DFT results

MACE-MPA-0 (machine-learned potential) predicts that BMn2Si [Pmn2_1, no. 31] has a min. optical phonon freq. at Γ (imag. as negative) of 147.3 cm⁻¹.
PBEsol predicts that ordered Cd0.5Hg0.5S0.5Te0.5 [P3m1, no. 156] has a min. optical phonon freq. at Γ (imag. as negative) of 21.65 cm⁻¹.
vdW-DF-C09 gives ordered Al0.25In0.75As [P-43m, no. 215] a min. optical phonon freq. at Γ (imag. as negative) of 45.37 cm⁻¹.
SevenNet-l3i5 (machine-learned potential) gives AgLaO4Ti [I4mm, no. 107] a min. optical phonon freq. at Γ (imag. as negative) of 50.74 cm⁻¹.
PBE predicts that cubic BaCl2 [Fm-3m] (+1.5% uniaxial strain along [001]) has a min. optical phonon freq. at Γ (imag. as negative) of 112.5 cm⁻¹, a one-third of the trace of the high-frequency dielectric tensor of 2.880, a long-wavelength refractive index n_∞ averaged over polarisation directions of 1.697 and a Δn (n_e − n_o) of 0.005. In the lab, unstrained BaCl2 (α, Pnma) shows a refractive index of 1.73 (at 589 nm).
rigid-ion Morse (force field) predicts that Ba2O9SrZr3 [Pmm2, no. 25] (remark: doubtful) has a min. optical phonon freq. at Γ (imag. as negative) of 69.78 cm⁻¹.
Stillinger-Weber (force field) predicts that ordered Cd0.5Zn0.5Se0.5Te0.5 [P3m1, no. 156] (+0.8% uniaxial deformation along [11-20]) has a min. optical phonon freq. at Γ (imag. as negative) of 68.76 cm⁻¹.
PBE gives N3Sc2Y [P-3m1, no. 164] a min. optical phonon freq. at Γ (imag. as negative) of 143.6 cm⁻¹.